Relaxed structures from a DFT study of Si(CH3)2 adsorbed on Al/Cu-terminated θ-CuAl2(101)

They can include metastable forms and reference structures, such as a clean host or a free molecule. Learned potentials proposed many of the starting structures, and made any amorphous part.

A slab (Al48C2Cu24H6Si), relaxed in rev-vdW-DF2 with the first 30 atoms held:
81
Lattice="12.0884 0 0 -3.0221 11.6434 0 0 0 22.5" pbc="T T F"
Al 3.979 2.763 6
Al 10.023 2.763 6
Al 0.957 6.644 6
Al 7.001 6.644 6
Al -2.065 10.525 6
Al 3.979 10.525 6
Cu 0 1.254 6.348
Cu 6.044 1.254 6.348
Cu 3.022 5.135 6.348
Cu 9.066 5.135 6.348
Cu 0 9.016 6.348
Cu 6.044 9.016 6.348
Al 0.957 3.626 6.696
Al 7.001 3.626 6.696
Al 3.979 7.507 6.696
Al 10.023 7.507 6.696
Al 0.957 11.388 6.696
Al 7.001 11.388 6.696
Al 2.065 1.235 7.896
Al 8.11 1.235 7.896
Al -0.957 5.116 7.896
Al 5.088 5.116 7.896
Al 2.065 8.997 7.896
Al 8.11 8.997 7.896
Cu 3.022 3.607 8.244
Cu 9.066 3.607 8.244
Cu 0 7.488 8.244
Cu 6.044 7.488 8.244
Cu 3.022 11.369 8.244
Cu 9.066 11.369 8.244
Al 5.07 2.081 8.59
Al 11.12 2.087 8.59
Al 2.047 5.961 8.583
Al 8.092 5.953 8.576
Al -0.986 9.843 8.577
Al 5.081 9.851 8.603
Al 10.036 7.436 9.74
Al 0.977 3.562 9.77
Al 7.013 3.559 9.763
Al 3.988 7.439 9.756
Al 0.966 11.321 9.75
Al 7.022 11.356 9.754
Cu 3.007 2.033 10.144
Cu 9.049 2.042 10.138
Cu -0.007 5.914 10.145
Cu 6.023 5.915 10.14
Cu 3.009 9.797 10.141
Cu 9.031 9.804 10.159
Al 0.954 0.481 10.52
Al 7.003 0.492 10.496
Al 10.061 4.341 10.486
Al 3.983 4.361 10.504
Al 0.987 8.232 10.498
Al 7.03 8.229 10.49
Al 11.08 1.989 11.647
Al 8.075 5.833 11.578
Al -0.963 9.755 11.558
Al 5.04 1.989 11.653
Al 2.018 5.863 11.651
Al 5.016 9.74 11.658
Cu 3.051 0.413 12.028
Cu 9.05 0.442 12.018
Cu 0.036 4.282 12.044
Cu 6.062 4.302 12.033
Cu 9.175 8.139 12.016
Cu 3.039 8.172 12.034
Al -1.358 6.312 12.347
Al 4.665 6.369 12.336
Al 1.668 10.262 12.337
Al 7.63 10.275 12.296
Al 1.658 2.482 12.351
Al 7.696 2.514 12.352
Si 8.716 8.93 14.121
H -1.537 10.586 14.606
H 6.86 7.333 14.669
C 7.625 7.877 15.241
C -2.132 9.867 15.189
H -1.437 9.158 15.667
H 8.241 7.139 15.781
H 7.12 8.508 15.99
H -2.658 10.414 15.987

A slab (Al48C2Cu24H6Si), relaxed in rev-vdW-DF2 with the first 30 atoms held:
81
Lattice="12.0884 0 0 -3.0221 11.6434 0 0 0 22.5" pbc="T T F"
Al 3.979 2.763 6
Al 10.023 2.763 6
Al 0.957 6.644 6
Al 7.001 6.644 6
Al -2.065 10.525 6
Al 3.979 10.525 6
Cu 0 1.254 6.348
Cu 6.044 1.254 6.348
Cu 3.022 5.135 6.348
Cu 9.066 5.135 6.348
Cu 0 9.016 6.348
Cu 6.044 9.016 6.348
Al 0.957 3.626 6.696
Al 7.001 3.626 6.696
Al 3.979 7.507 6.696
Al 10.023 7.507 6.696
Al 0.957 11.388 6.696
Al 7.001 11.388 6.696
Al 2.065 1.235 7.896
Al 8.11 1.235 7.896
Al -0.957 5.116 7.896
Al 5.088 5.116 7.896
Al 2.065 8.997 7.896
Al 8.11 8.997 7.896
Cu 3.022 3.607 8.244
Cu 9.066 3.607 8.244
Cu 0 7.488 8.244
Cu 6.044 7.488 8.244
Cu 3.022 11.369 8.244
Cu 9.066 11.369 8.244
Al 5.069 2.083 8.575
Al 11.112 2.076 8.59
Al 2.044 5.953 8.577
Al 8.094 5.968 8.591
Al 5.057 9.836 8.59
Al -0.957 9.858 8.582
Al 0.964 3.574 9.74
Al 3.996 7.431 9.73
Al 7.001 11.32 9.748
Al 7.014 3.565 9.752
Al 10.04 7.439 9.762
Al 0.975 11.342 9.8
Cu 2.997 2.049 10.127
Cu 9.051 2.035 10.145
Cu 6.038 5.917 10.142
Cu 9.04 9.799 10.131
Cu -0.015 5.908 10.153
Cu 3.005 9.798 10.171
Al 0.966 0.503 10.488
Al 7.003 0.477 10.521
Al 3.988 4.376 10.494
Al 10.033 4.362 10.51
Al 1 8.192 10.491
Al 7.016 8.243 10.505
Al -1.003 9.751 11.537
Al 5.053 2.034 11.572
Al 5.052 9.74 11.644
Al 11.085 1.98 11.656
Al 2.025 5.827 11.653
Al 8.067 5.873 11.654
Cu 9.084 0.411 12.027
Cu 3.022 0.503 12.048
Cu 0.016 4.291 12.046
Cu 6.081 4.299 12.03
Cu 3.091 8.105 11.999
Cu 9.097 8.186 12.028
Al 1.673 2.531 12.342
Al 7.713 2.508 12.331
Al 1.658 10.113 12.316
Al 7.708 10.269 12.335
Al -1.373 6.371 12.351
Al 4.71 6.351 12.359
Si 0.655 11.494 14.133
H 5.702 1.26 14.647
H -1.264 9.956 14.687
C 4.876 0.82 15.224
C -0.578 10.603 15.253
H 4.338 1.64 15.729
H -1.181 11.348 15.797
H 5.301 0.164 15.999
H -0.047 9.987 15.996

A slab (Al48C2Cu24H6Si), relaxed in rev-vdW-DF2 with the first 30 atoms held:
81
Lattice="12.0884 0 0 -3.0221 11.6434 0 0 0 22.5" pbc="T T F"
Al 3.979 2.763 6
Al 10.023 2.763 6
Al 0.957 6.644 6
Al 7.001 6.644 6
Al -2.065 10.525 6
Al 3.979 10.525 6
Cu 0 1.254 6.348
Cu 6.044 1.254 6.348
Cu 3.022 5.135 6.348
Cu 9.066 5.135 6.348
Cu 0 9.016 6.348
Cu 6.044 9.016 6.348
Al 0.957 3.626 6.696
Al 7.001 3.626 6.696
Al 3.979 7.507 6.696
Al 10.023 7.507 6.696
Al 0.957 11.388 6.696
Al 7.001 11.388 6.696
Al 2.065 1.235 7.896
Al 8.11 1.235 7.896
Al -0.957 5.116 7.896
Al 5.088 5.116 7.896
Al 2.065 8.997 7.896
Al 8.11 8.997 7.896
Cu 3.022 3.607 8.244
Cu 9.066 3.607 8.244
Cu 0 7.488 8.244
Cu 6.044 7.488 8.244
Cu 3.022 11.369 8.244
Cu 9.066 11.369 8.244
Al 5.066 2.072 8.577
Al 11.116 2.086 8.591
Al 2.064 5.977 8.582
Al 8.079 5.954 8.59
Al -0.977 9.838 8.591
Al 5.069 9.845 8.575
Al 7.018 3.549 9.73
Al 10.023 7.439 9.748
Al 0.965 11.336 9.74
Al 0.974 3.558 9.762
Al 3.997 7.461 9.799
Al 7.014 11.328 9.753
Cu 9.06 2.036 10.142
Cu -0.026 5.918 10.131
Cu 2.997 9.811 10.127
Cu 9.051 9.797 10.145
Cu 3.007 2.027 10.153
Cu 6.028 5.917 10.17
Al 0.967 0.481 10.51
Al 7.011 0.495 10.494
Al 4.023 4.311 10.492
Al 10.038 4.362 10.505
Al 7.003 8.239 10.521
Al 0.966 8.265 10.488
Al 2.02 5.87 11.536
Al 8.074 5.858 11.644
Al 5.053 9.796 11.572
Al 5.047 1.946 11.653
Al 11.09 1.991 11.654
Al -1.003 9.743 11.656
Cu 3.039 0.409 12.046
Cu 9.103 0.417 12.03
Cu 6.113 4.224 11.999
Cu 0.031 4.305 12.028
Cu 9.084 8.173 12.027
Cu 3.021 8.265 12.047
Al 4.681 6.232 12.315
Al -1.359 6.388 12.335
Al 1.673 10.292 12.342
Al 7.713 10.27 12.331
Al 1.649 2.49 12.351
Al 7.733 2.47 12.359
Si 3.674 7.611 14.132
H 1.76 6.064 14.683
H 5.692 9.028 14.652
C 2.443 6.714 15.249
C 4.869 8.582 15.227
H 4.327 9.395 15.736
H 1.835 7.457 15.791
H 2.974 6.101 15.994
H 5.298 7.922 15.998

A slab (Al48C2Cu24H6Si), relaxed in rev-vdW-DF2 with the first 30 atoms held:
81
Lattice="12.0884 0 0 -3.0221 11.6434 0 0 0 22.5" pbc="T T F"
Al 3.979 2.763 6
Al 10.023 2.763 6
Al 0.957 6.644 6
Al 7.001 6.644 6
Al -2.065 10.525 6
Al 3.979 10.525 6
Cu 0 1.254 6.348
Cu 6.044 1.254 6.348
Cu 3.022 5.135 6.348
Cu 9.066 5.135 6.348
Cu 0 9.016 6.348
Cu 6.044 9.016 6.348
Al 0.957 3.626 6.696
Al 7.001 3.626 6.696
Al 3.979 7.507 6.696
Al 10.023 7.507 6.696
Al 0.957 11.388 6.696
Al 7.001 11.388 6.696
Al 2.065 1.235 7.896
Al 8.11 1.235 7.896
Al -0.957 5.116 7.896
Al 5.088 5.116 7.896
Al 2.065 8.997 7.896
Al 8.11 8.997 7.896
Cu 3.022 3.607 8.244
Cu 9.066 3.607 8.244
Cu 0 7.488 8.244
Cu 6.044 7.488 8.244
Cu 3.022 11.369 8.244
Cu 9.066 11.369 8.244
Al 5.059 2.078 8.591
Al 11.123 2.097 8.586
Al 2.056 5.961 8.62
Al 8.093 5.965 8.582
Al -0.985 9.841 8.602
Al 5.06 9.839 8.596
Al 7.01 3.565 9.722
Al 7.008 11.352 9.721
Al 0.973 3.573 9.773
Al 3.98 7.449 9.793
Al 10.011 7.467 9.777
Al 0.963 11.325 9.766
Cu 3.008 2.043 10.148
Cu 2.992 9.813 10.143
Cu 9.055 2.043 10.154
Cu -0.009 5.941 10.153
Cu 6.026 5.952 10.163
Cu 9.048 9.79 10.167
Al 7.005 8.32 10.413
Al 0.966 0.488 10.519
Al 6.993 0.521 10.499
Al 3.99 4.414 10.548
Al 10.085 4.354 10.504
Al 0.973 8.258 10.525
Al 8.113 5.867 11.538
Al 5.021 9.809 11.647
Al 5.035 2.013 11.654
Al 11.102 1.995 11.663
Al 2.088 5.918 11.69
Al -1.026 9.725 11.694
Cu 3.042 0.413 12.039
Cu 9.089 0.432 12.032
Cu 0.045 4.333 12.049
Cu 6.101 4.321 11.98
Cu 3.079 8.193 12.048
Cu 8.954 8.198 12.191
Al 1.688 2.533 12.343
Al 7.71 2.526 12.34
Al -1.292 6.504 12.319
Al 7.774 10.37 12.3
Al 5.283 7.022 12.397
Al 1.665 10.266 12.371
Si 7.219 7.756 13.893
H 8.293 5.522 14.513
H 6.054 9.881 14.733
C 7.968 6.43 15.041
C 6.636 9.056 15.165
H 8.839 6.85 15.57
H 7.503 9.484 15.695
H 7.215 6.143 15.794
H 6.005 8.54 15.908
